Simulation summary

formula	symmetry	system	experimental value	method	remark	result
AsLiSr	Pnma	-	-	DFT-HSE06	-	calculated band gap 1.73 eV
Ga2InN3	Cmc2_1	-	-	r2SCAN, of the electrons alone, at long wavelengths	-	birefringence 0.031; refractive index 2.477
zinc-blende GaSb	F-43m	-	-	r2SCAN+rVV10 with the gap of HSE06, with independent particles	-	film's extinction coefficient k at 365 nm 1.78; film's refractive index n at 365 nm 3.96
HfTe	P4/nmm	-	-	optB86b-vdW	-	net moment 0.00 μB/atom
LiMg6	P6_3/m	spin-orbit: if heavy	-	r2SCAN with the coupling to phonons	-	Sommerfeld coefficient γ in r2SCAN, with any correction for spin-orbit coupling 6.33 mJ/(mol K²)
Ag2CuFeO4	C2/m	-	-	r2SCAN+U	-	volume 12.4 Å³/atom
Co8N	Fm-3m	(100) surface	-	DFT-r2SCAN	-	surface energy 2.08 J/m2
GaO6Y3	Cmc2_1	-	-	HSE06 with spin-orbit coupling where it matters, over all directions	-	mean electron mass 0.48 m_e
Ba2PCl	R-3m	-	density 4.01 g/cm³ (anti-α-NaFeO2 type)	DFT-r2SCAN	-	density 3.98 g/cm³; energy above competing phases -53 meV/atom; cohesive energy 4.15 eV/atom
Hg3SSe2	Cc	(010) facet	-	DFT-r2SCAN	-	surface energy 0.21 J/m2
InGeSe3	P-31m	(0001) surface	-	r2SCAN+rVV10	-	ionization energy 6.19 eV
KTaOBr4	C2	-	-	DFT-r2SCAN	-	bulk modulus 14 GPa
AuO3Y	Pbcm	-	-	DFT-r2SCAN	-	shear modulus 49 GPa; Young's modulus 130 GPa
MgHfN2	R-3m	-	-	DFT-r2SCAN	-	bulk modulus 197 GPa
Nb5S4	I4/m	-	-	DFT-r2SCAN	-	plasma energy in r2SCAN 3.07 eV; resistivity at 300 K of a square wire 8 nm wide in r2SCAN 90.2 μΩ cm; phonon-limited resistivity at 77 K by Ziman's formula in r2SCAN 15.50 μΩ cm; Drude lifetime of the electrons at 300 K in r2SCAN 5.1 fs; rise of the phonon-limited resistivity with temperature at 300 K in r2SCAN 0.369 % per K; ratio of the highest to the lowest resistivity by direction 1.61
Ag2Ga2S3Te	C2	-	-	r2SCAN's bands fitted to HSE06's (with spin-orbit coupling)	-	band gap of the bands used, in HSE06 with spin-orbit coupling 1.92 eV
MoRhTi3	Cmcm	-	-	DFT-r2SCAN	-	density 7.34 g/cm³; energy above competing phases 6 meV/atom; cohesive energy 5.47 eV/atom; states at Fermi level 0.72 per eV per atom
AsSe2Y3	Immm	-	-	DFT-r2SCAN	-	volume 24.2 Å³/atom
CNAS (Al3Ca3NbO14Si2)	-	temperature: 300	-	Boltzmann equation in PET-MAD, on a structure that the potential relaxed and DFT didn't	-	mean lattice thermal conductivity at 300 K by the Boltzmann equation in a learned potential 1.61 W/(m K); lattice thermal conductivity in its best direction at 300 K by the Boltzmann equation in a learned potential 1.79 W/(m K); lattice thermal conductivity in its worst direction at 300 K by the Boltzmann equation in a learned potential 1.52 W/(m K); ratio of the best direction's lattice thermal conductivity to the worst's at 300 K by the Boltzmann equation in a learned potential 1.18; mean lattice thermal conductivity with one isotope of each element at 300 K by the Boltzmann equation in a learned potential 1.63 W/(m K); mean width of the phonons, as a share of their frequency, at 300 K by the Boltzmann equation in a learned potential 4.73 %
CuGe3V12	Pmmm	-	-	DFT-r2SCAN	-	net moment 0.00 μB/atom
Ni2Se	Cmcm	-	-	r2SCAN, with independent particles	-	film's extinction coefficient k at 365 nm 2.08; film's refractive index n at 365 nm 1.36
MgIn2SnN4	I-42m	(111) surface	-	DFT-r2SCAN	may be polar	surface energy 1.96 J/m2
CdMg2S2Se	Cmc2_1	-	-	a fit to the RPA's screening (on r2SCAN's bands)	-	inverse range of the screening 1.19 Å⁻¹
MgSnP2	I-42d	temperature: 300, mass of: Mg, mass: 112.4	-	Boltzmann equation in r2SCAN, with Mg's mass set to 112.4	-	share of the lattice thermal conductivity that is tunnelling between modes at 300 K by the Boltzmann equation in r2SCAN, with one element's mass changed 0.48 %; share of the heat-carrying phonons' scattering that is by four-phonon collisions at 300 K by the Boltzmann equation in r2SCAN, with one element's mass changed 11.8 %; free path beyond which half of the heat is carried at 300 K by the Boltzmann equation in r2SCAN, with one element's mass changed 390.9 nm; lattice thermal conductivity along a at 300 K by the Boltzmann equation in r2SCAN, with one element's mass changed 24.52 W/(m K); lattice thermal conductivity along b at 300 K by the Boltzmann equation in r2SCAN, with one element's mass changed 24.52 W/(m K); lattice thermal conductivity along c at 300 K by the Boltzmann equation in r2SCAN, with one element's mass changed 26.67 W/(m K)